Simulation summary

Si2CGe in R3m by GGA-PBEsol → DOS within ~0.2 eV of EF 0.241 states/eV per atom, mean Fermi velocity ⟨vF⟩ 8.324 10⁵ m/s